Computed values

When LiInSe2 in Pna21 is calculated with r2SCAN+rVV10, the ΔEf is -1.03 eV/atom.
When hexagonal Be4CuSc in P6222 is calculated with DFT (r2SCAN), the ΔEf is -0.21 eV/atom.
When tetragonal BiSbTh in P4/nmm is calculated with DFT (r2SCAN), the ΔEf is -0.83 eV/atom.
When Sc3Si3H2 in Cmcm is calculated with DFT (PBEsol), the ΔEf is -0.75 eV/atom.
We ran rev-vdW-DF2 on triclinic Cl6HfHg3 in P-1 and found that its ΔEf is -1.26 eV/atom.
When orthorhombic NO5P in Pnma is calculated with r2SCAN+rVV10, the ΔEf is -1.12 eV/atom.
We ran DFT (r2SCAN) on monoclinic ordered CoAs0.5P1.5 in P21 and found that its ΔEf is -0.45 eV/atom.
We ran DFT (r2SCAN) on tetragonal B2O6S in I-42d and found that its ΔEf is -1.92 eV/atom.
We ran DFT (r2SCAN) on ThZrSn in P4/nmm and found that its ΔEf is -0.55 eV/atom.
We ran DFT (r2SCAN) on orthorhombic CuLaNi3P4Sr in Pmm2 and found that its ΔEf is -0.89 eV/atom.
We ran r2SCAN+rVV10 on trigonal CuMnNaS2 in P3m1 and found that its ΔEf is -0.95 eV/atom.
When orthorhombic BiKMo2O8 in I222 is calculated with DFT (r2SCAN), the ΔEf is -2.05 eV/atom.